First-principles data

* Al2PAs (C2/m): HSE mean density of states in a window of roughly ±0.4 eV centred on E_F 0.148 states/eV per atom
* ordered LaSe₀.₂₅S₀.₇₅ (Pm-3m): r2SCAN+D3(BJ)-ATM mean density of states in a window of roughly ±0.4 eV centred on E_F 0.504 states/eV per atom, enthalpy of mixing ΔH_mix from the Fm-3m end members LaS and LaSe 15.41 meV/atom
* ZnTi₂N (P6₃/mmc): GGA-PBEsol mean density of states in a window of roughly ±0.4 eV centred on E_F 0.546 states/eV per atom
* ordered Hf₀.₅Zr₀.₅Se₁.₅Te₀.₅ (P-3m1), As substituting for Se (site 1 of 3), substituted fraction x = 1/18: r2SCAN+D3(BJ) mean density of states in a window of roughly ±0.4 eV centred on E_F 0.188 states/eV per atom
* Ta₂SnS₆ (P-1): r2SCAN+D3(BJ) mean density of states in a window of roughly ±0.4 eV centred on E_F 0.168 states/eV per atom
* NiCuTl₂F₆ (P4/mmm), neutral Tl vacancy, 30-atom simulation cell: r²SCAN (remark: not the ground state; doubtful) mean density of states in a window of roughly ±0.4 eV centred on E_F 0.318 states/eV per atom, spin polarisation in the vicinity of the Fermi level -48.63 %, total magnetic moment per cell 9.995 Bohr magnetons
* Cu₂V₃ (I4/mmm), Zn substituting for Cu, substituted fraction x = 1/10: r2SCAN+rVV10 mean density of states in a window of roughly ±0.4 eV centred on E_F 0.709 states/eV per atom
* Al₅Co₄Ti (P4/mmm), Ga substituting for Co (site 2 of 2), substituted fraction x = 1/16: HSE mean density of states in a window of roughly ±0.4 eV centred on E_F 0.291 states/eV per atom
* RhSrBaO₃ (C2/m), S substituting for O (site 2 of 3), substituted fraction x = 1/18: vdW-DF2 mean density of states in a window of roughly ±0.4 eV centred on E_F 0.438 states/eV per atom
* ordered Ta₀.₅Nb₀.₅Co₄Al (P3m1), neutral Co on the Al site (next to 3 Al, 12 Co and 1 Nb), 36-atom simulation cell: GGA-PBEsol mean density of states in a window of roughly ±0.4 eV centred on E_F 1.270 states/eV per atom, spin polarisation in the vicinity of the Fermi level -16.51 %, total magnetic moment per cell 13.39 Bohr magnetons, largest atomic spin magnetic moment 1.330 Bohr magnetons
* La₄AsTe₃ (R-3m), neutral Te vacancy (site 2 of 2), 32-atom simulation cell: r²SCAN mean density of states in a window of roughly ±0.4 eV centred on E_F 0.592 states/eV per atom
* Zr2WTi2C5 (R3m), neutral C vacancy (next to 3 Ti and 3 Zr), 40-atom cell: BEEF-vdW mean density of states in a window of roughly ±0.4 eV centred on E_F 0.315 states/eV per atom
* MoNbZr₂S₈ (Imm2), neutral S vacancy (site 4 of 4), 24-atom simulation cell: r2SCAN+rVV10 mean density of states in a window of roughly ±0.4 eV centred on E_F 0.409 states/eV per atom
* CuScY (P4/nmm), neutral Cu on the Sc site, 24-atom simulation cell: HSE mean density of states in a window of roughly ±0.4 eV centred on E_F 0.858 states/eV per atom
* AlB2-type chromium diboride (P6/mmm), Be substituting for Cr, substituted fraction x = 1/8: r2SCAN+rVV10 mean density of states in a window of roughly ±0.4 eV centred on E_F 0.348 states/eV per atom, spin polarisation in the vicinity of the Fermi level 45.80 %, total magnetic moment per cell 12.29 Bohr magnetons, largest atomic spin magnetic moment 1.959 Bohr magnetons
* Pd₃Pt₄Ir (C2/m), neutral Pd vacancy (next to 4 Pd and 8 Pt), 32-atom simulation cell: mBEEF mean density of states in a window of roughly ±0.4 eV centred on E_F 1.353 states/eV per atom
* SnAuCu (I4/mmm), Li substituting for Au, substituted fraction x = 1/10: HSE mean density of states in a window of roughly ±0.4 eV centred on E_F 0.253 states/eV per atom
* In7N3P3As (Cm), Si substituting for In (site 1 of 7), 7.14% Si: DFT-LDA mean density of states in a window of roughly ±0.4 eV centred on E_F 0.117 states/eV per atom
* ScY₂LaP₄ (P2/m): BLYP mean density of states in a window of roughly ±0.4 eV centred on E_F 0.124 states/eV per atom
* CaPt4Ge2 (P42/mnm): r2SCAN+SOC mean density of states in a window of roughly ±0.4 eV centred on E_F 0.396 states/eV per atom
* AgTi₂ (I4/mmm), Re substituting for Ti, substituted fraction x = 1/18: r²SCAN mean density of states in a window of roughly ±0.4 eV centred on E_F 0.836 states/eV per atom
* SnAgMg (I4/mmm): GGA-PBEsol mean density of states in a window of roughly ±0.4 eV centred on E_F 0.356 states/eV per atom
* TlPdF3 (Pm-3m), neutral Tl-on-Pd antisite, 40-atom cell: r²SCAN mean density of states in a window of roughly ±0.4 eV centred on E_F 0.216 states/eV per atom
* Sr3CaAl8 (P3m1), Pb substituting for Al (site 1 of 4), 1 in 24: optB86b-vdW mean density of states in a window of roughly ±0.4 eV centred on E_F 0.501 states/eV per atom
* SnZn₆Ag₆ (C2/m), Cd substituting for Ag (site 3 of 3), substituted fraction x = 1/12: OFR2 (remark: doubtful: the cells may differ in a second way, such as a distortion that only some of them made, so their differences needn't come from the stated change) mean density of states in a window of roughly ±0.4 eV centred on E_F 0.252 states/eV per atom
* Al₅Ag₃ (P2/m), neutral Al vacancy (next to 5 Ag and 7 Al), 32-atom simulation cell: rev-vdW-DF2 mean density of states in a window of roughly ±0.4 eV centred on E_F 0.336 states/eV per atom
* SnY₃Te₂ (C2/c): r2SCAN+D3(BJ) mean density of states in a window of roughly ±0.4 eV centred on E_F 0.308 states/eV per atom
* MoNb₅Ti₂ (I4/mmm): r²SCAN mean density of states in a window of roughly ±0.4 eV centred on E_F 1.389 states/eV per atom
* Mo₃Nb₂Se₁₀ (Cm): BEEF-vdW mean density of states in a window of roughly ±0.4 eV centred on E_F 0.324 states/eV per atom
* Si₆CSn₄Ge (P1), As substituting for Sn (site 2 of 4), substituted fraction x = 1/12: GGA-PBEsol mean density of states in a window of roughly ±0.4 eV centred on E_F 0.162 states/eV per atom
* ZrTi3Ta6Si8 (P1): r²SCAN mean density of states in a window of roughly ±0.4 eV centred on E_F 0.385 states/eV per atom, enthalpy of mixing ΔH_mix from the P21/c end members Ti₂Ta₃Si₄ and Zr₂Ta₃Si₄ 2.847 meV/atom
* Sc3In7 (P-1): TM mean density of states in a window of roughly ±0.4 eV centred on E_F 0.525 states/eV per atom